First-principles data

Formula, Space group, Functional, Result
monoclinic Mo1 Nb1 Te4, Pm, r2SCAN+rVV10, DOS at EF 0.16 per eV per atom
rhombohedral C1 Ru1 V2, R-3m, r2SCAN meta-GGA, absolute value of the nuclear quadrupole coupling constant of ruthenium 40.3 MHz; highest-frequency Ru NQR line 12.1 MHz; EFG Vzz (C) 0.09 ×10²¹ V/m²; electric field gradient asymmetry η at the carbon nucleus 0.00